BN (P-6m2), neutral N vacancy (site 2 of 2), 36-atom cell; rev-vdW-DF2; total magnetic moment per cell 0.999 Bohr magnetons; highest spin moment of any atom 0.095 Bohr magnetons
Mg2Zr3O8 (P63mc), Ta substituting for Zr, 1 in 6; PBE; total magnetic moment per cell 0.998 Bohr magnetons; highest spin moment of any atom 0.411 Bohr magnetons
monoclinic ordered MgGe$_{0.5}$Si$_{0.5}$N$_{2}$ (Pc), indium substituting for germanium, 1 in 4; PBEsol; total magnetic moment per cell 0.999 Bohr magnetons; highest spin moment of any atom 0.124 Bohr magnetons
BiSb$_{3}$Se$_{2}$Te$_{4}$, neutral antisite antimony on the selenium sublattice (next to 1 Bi and 5 Sb) in a sheet, 20-atom cell; PBEsol (remark: doubtful); total magnetic moment per cell 0.329 Bohr magnetons; highest spin moment of any atom 0.037 Bohr magnetons
rhombohedral ZnScInO$_{4}$ (R3m), neutral zinc vacancy defect, 49-atom cell; r²SCAN+D3(BJ); total magnetic moment per cell 2 Bohr magnetons; highest spin moment of any atom 0.338 Bohr magnetons
BiSbSe$_{2}$Te, phosphorus substituting for tellurium in a sheet, 1 in 7; r²SCAN+D3(BJ)-ATM (remark: doubtful); total magnetic moment per cell 0.500 Bohr magnetons; highest spin moment of any atom 0.036 Bohr magnetons
triclinic SiO$_{2}$ (P1), gallium substituting for silicon (site 2 of 4), 1 in 8; rSCAN; total magnetic moment per cell 1 Bohr magnetons; highest spin moment of any atom 0.211 Bohr magnetons
Li3PS4 (Fmm2), Si substituting for P, under -0.75% of biaxial strain in the (110) plane (on the ordered crystal's own axes), 1 in 4; HSE06 (remark: doubtful); total magnetic moment per cell 0.002 Bohr magnetons; highest spin moment of any atom 0.009 Bohr magnetons
trigonal AlIn$_{2}$As$_{2}$Sb (P3m1), silicon substituting for antimony, under -1.6% of biaxial strain in the (0001) plane (on the ordered crystal's own axes), 1 in 4; r²SCAN (remark: doubtful: the moment doesn't fit the electron count, so bands are partly filled on this k-mesh); total magnetic moment per cell 0.556 Bohr magnetons; highest spin moment of any atom 0.056 Bohr magnetons
trigonal AlScP$_{2}$ (P3m1), silicon substituting for phosphorus (next to 1 Al and 3 Sc), 5.56% Si; optB88-vdW; total magnetic moment per cell 0.997 Bohr magnetons; highest spin moment of any atom 0.184 Bohr magnetons
tetragonal ordered BaZr$_{0.5}$Ti$_{0.5}$O$_{3}$ (P4mm), arsenic substituting for oxygen (next to 1 Ti), 1 in 24; LDA; total magnetic moment per cell 1 Bohr magnetons; highest spin moment of any atom 0.318 Bohr magnetons
trigonal ordered Mg$_{0.5}$Hg$_{0.5}$Se$_{0.5}$Te$_{0.5}$ (P3m1), neutral interstitial oxygen atom, 36-atom cell; r²SCANh (remark: doubtful); total magnetic moment per cell 0.005 Bohr magnetons
tetragonal Al$_{6}$GaSb$_{7}$ (I$\bar{4}$m2), neutral interstitial aluminum, 28-atom cell; PBE0 (remark: doubtful); total magnetic moment per cell 0.000 Bohr magnetons; highest spin moment of any atom 0.000 Bohr magnetons
In2Ga2SSe3 (P3m1), Hg substituting for Ga (next to 1 Ga and 3 Se), 1 in 8; PBE+D3 (remark: doubtful); total magnetic moment per cell 0.383 Bohr magnetons; highest spin moment of any atom 0.024 Bohr magnetons
CaF2 (I4/mmm), neutral F vacancy, under +1.5% of biaxial strain in the (001) plane, 24-atom cell; PBE; total magnetic moment per cell 1 Bohr magnetons; highest spin moment of any atom 0.200 Bohr magnetons
orthorhombic MgLiN, neutral lithium vacancy defect, 24-atom cell; LDA (remark: doubtful: the moment doesn't fit the electron count, so bands are partly filled on this k-mesh); total magnetic moment per cell 0.808 Bohr magnetons; highest spin moment of any atom 0.133 Bohr magnetons
hexagonal SnKAs (P6$_{3}$mc), gallium substituting for tin, 1 in 8; r²SCAN; total magnetic moment per cell 0.999 Bohr magnetons; highest spin moment of any atom 0.159 Bohr magnetons
HfTiZr2O8 (I-42m), Nb substituting for Hf, 1 in 5; LDA+U; total magnetic moment per cell 1 Bohr magnetons; highest spin moment of any atom 0.706 Bohr magnetons
triclinic Mg$_{4}$Ca$_{2}$AsN$_{3}$ (P1), lanthanum substituting for calcium (5-fold site), 1 in 6; r²SCAN; total magnetic moment per cell 1 Bohr magnetons; highest spin moment of any atom 0.063 Bohr magnetons
tetragonal ordered Ba$_{0.5}$Sr$_{0.5}$TiO$_{3}$ (P4mm), nitrogen substituting for oxygen (site 4 of 4), 8.33% N; PBEsol; total magnetic moment per cell 1 Bohr magnetons; highest spin moment of any atom 0.406 Bohr magnetons
tetragonal ReSTe (I$\bar{4}$m2), neutral tellurium vacancy defect, 24-atom cell; HSEsol (remark: doubtful); total magnetic moment per cell 0.500 Bohr magnetons; highest spin moment of any atom 0.375 Bohr magnetons
WMoSe2Te2 (P3m1), neutral Mo-on-Te antisite (next to 3 W), 24-atom cell; PBE; total magnetic moment per cell 2 Bohr magnetons; highest spin moment of any atom 1.595 Bohr magnetons
zinc-blende GeC, neutral carbon vacancy defect, 32-atom cell; mBJ (remark: doubtful); total magnetic moment per cell 2 Bohr magnetons
GeSe2 (P-3m1), Cr substituting for Ge, 1 in 9; LDA; total magnetic moment per cell 0.000 Bohr magnetons; highest spin moment of any atom 0.000 Bohr magnetons